Calculated properties

chalcopyrite AlAgSe2 (No. 122) by r2SCANh => net magnetization 0.00 μB/atom
Mn8Ba8O21 (No. 6) by r2SCAN+U => volume per atom 14.2 Å³/atom
Sn2Al2Ba3 (No. 71) by DFT (r2SCAN) => net magnetization 0.00 μB/atom
Mn6AgAs7O24 (No. 11) by r2SCAN+U => ρ 4.54 g/cm3, ΔE vs. competing phases 10 meV atom⁻¹
Lu2O4 (No. 12) by DFT (r2SCAN) => K_0 174 GPa
ZnDyKO3 (No. 63) by hybrid DFT (HSE06) => formation enthalpy -2.30 eV per atom
SnMnNa2O4 (No. 10) by r2SCAN+U => formation enthalpy -1.98 eV per atom
HgCu2GeTeSe3(001) surface (No. 8) by RPBE (remark: relaxed again to a volume 10% larger than its try's) => E_ads(H) from RPBE 0.87 eV